## Ir5Pt4 (space group I4/mmm), (110) slab
r²SCAN results
surface formation energy: 2.22 J/m^2

## Cu2Mn3O8 (space group C2/m)
r²SCAN results
formation energy from the elements: -1.61 eV per atom

## Al3InSr2 (space group Cm)
r²SCAN results
formation energy from the elements: -0.37 eV per atom

## YZr2N3 (space group I4/mmm)
r²SCAN results
shear modulus μ: 159 GPa
Young's modulus: 386 GPa

## corundum-type gallia
r²SCAN results
lattice thermal conductivity along the most conductive direction at room temperature (BTE, r2SCAN): 16.95 W m⁻¹ K⁻¹

## NdIrGeSi (space group Cmcm)
r²SCAN results
mean atomic volume: 19.4 Å3/atom

## HgNb6Te8 (space group P-3)
r2SCAN+rVV10 results
spectral width of the hyperbolic region: 0.00 eV
chroma: 6
color coordinate L*: 72
color coordinate a*: 4
CIELAB yellow-blue coordinate b*: 4
minimum plasma frequency over polarization directions: 0.52 eV

## In3Pt2Sc3 (space group P-62m)
r2SCAN, from the optical spectrum results
free-carrier plasma energy: 4.22 eV